We ran r²SCAN on BaBeO₂ [P3₁21, No. 152] and found that its ΔH_f is -2.76 eV atom⁻¹.

We ran r²SCAN on TiCo₄Al₅ [P4/mmm, No. 123] and found that its ΔH_f is -0.51 eV atom⁻¹.

We ran r²SCAN+rVV10 on C₂₀H₂₀N₆NiO₁₀ [P1̄, No. 2] and found that its ΔH_f is -0.32 eV atom⁻¹.

We ran r²SCAN+U on FePa₂GeO₈ [Cmmm, No. 65] and found that its ΔH_f is -2.94 eV atom⁻¹.